Computed values

Formula; Space group; Functional; Result
rhombohedral MgZrB₂O₆ (011̄2); No. 148; r2SCAN; E_surf 0.91 J m-2
tetragonal Ni₈Mn; No. 139; r2SCAN; net spin moment 1.02 μB/atom